When Au5BiS4 (space group P-1, triclinic) is calculated with PET-MAD-S 1.6 (machine-learned potential), the incompressibility is 45 GPa.